Sc2LaN (space group R-3m) was studied in HSE06, where its theoretical energy band gap equals 0.0 eV. SnHgAg2S4 (space group I-42m) was studied in PBEsol, where its theoretical energy band gap equals 0.0 eV. Measurements on SnHgAg2S4 (orthorhombic) find a band gap of 1.38 eV (298 K). Mg5SSe4 (space group Immm) was studied in HSE06, where its theoretical energy band gap equals 2.7 eV. MgAu2SrGe (space group Imm2) was studied in r²SCAN, where its theoretical energy band gap equals 0.0 eV. AgIn3As2Se2 (space group P-4m2) was studied in v2-sregTM, where its theoretical energy band gap equals 0.0 eV. Within HSE06, SnSi3 (space group Pmma) (-1% [001] uniaxial strain) is found to have a theoretical energy band gap of 0.0 eV. AsSb3Se2Te4 (space group R3m) was studied in HSE06+D3(BJ), where its theoretical energy band gap equals 0.4 eV. Within MN15, HgNa2Se2 (space group I4/mmm) (-1.6% biaxial strain parallel to (001)) is found to have a theoretical energy band gap of 3.2 eV.